According to PBEsol on r2SCAN+rVV10 geometries, a free-standing (101) film of 8 cation layers cut from polar orthorhombic (Pca21) HfO2 (polar axis c, with 3 HF taken up on each face per 36 Å² cell) (remark: not checked against measurements; it may have no barrier to the lower form; sensitive to the arrangement of H; only metastable) has a vacuum level at the polarization's positive face minus that at its negative face of -1.94 eV.

According to PBEsol (partly with r2SCAN force constants) + T-matrix and Boltzmann transport, a substitutional Na impurity at the Ga site (Na_Ga) in corundum-type gallium oxide ([defect] = 1×10²⁰ cm⁻³, q = -2, ignoring scattering from mobile carriers) (remark: the same calculation in r2SCAN missed its lab check on dopants that give free carriers) has a mean phonon-defect scattering rate from the mass change alone (1.5 THz) of 0.12 ns⁻¹, a mean phonon-defect scattering rate from the mass change alone (2 THz) of 0.37 ns⁻¹, a mean phonon-defect scattering rate from the mass change alone (3 THz) of 2.1 ns⁻¹, a mean phonon-defect scattering rate from the mass change alone (4 THz) of 10 ns⁻¹, a mean phonon-defect scattering rate from the mass change alone (6 THz) of 38 ns⁻¹ and a mean phonon-defect scattering rate from the mass change alone (8 THz) of 43 ns⁻¹.